At the r²SCAN+rVV10 level, an O adatom on Ir(111) shows a distance to the nearest Ir atom (at the easiest hop's saddle) of 1.96 Å, a height above the clean surface's outermost atom (at the easiest hop's saddle) of 1.49 Å, a Bader charge (at the easiest hop's saddle) of -0.77 e and a magnitude of its Hirshfeld spin moment (at the easiest hop's saddle) of 0.00 μB.
At the r²SCAN+rVV10 level, a single Ru adatom on one layer of pseudomorphic Ir on Ru(0001) (remark: functionals disagree on its spin; the added element's arrangement is assumed) shows a distance to the nearest Ir atom (at its lowest site) of 2.48 Å, a height above the clean surface's outermost atom (at its lowest site) of 1.92 Å, a Bader charge (at its lowest site) of 0.33 e, a magnitude of its Hirshfeld spin moment (at its lowest site) of 2.31 μB and an energy in the hcp hollow less that in the fcc hollow of -0.134 eV.